Simulation summary

According to SevenNet-0 (machine-learned potential), Mn4PtNi5 in C2/m has a ΔE_f of -0.10 eV per atom.
At the optB88-vdW level, AlBNAs in P3m1 (remark: doubtful: it includes the strain energy of another functional's geometry) shows a ΔE_f of -0.25 eV per atom.
According to GGA-PBEsol, TaAu5 in P4/mmm has a ΔE_f of -0.06 eV per atom.
At the SOGGA level, Ge7Si2C in R3m shows a ΔE_f of 0.28 eV per atom.